formula; case; functional; remark; thermodynamic charge-state transition energy (-2/-3) from the top of the germanium valence band [eV]
near-interfacial V_Ge center in a GeO2-on-Ge(001) stack; 3.5 Å into the Ge from interface 1, at a site bonded to 4 Ge; HISS; "one site in one model; one charge is only metastable; not converged with the cell's size; the same calculation in HSE06 missed its lab check"; 0.96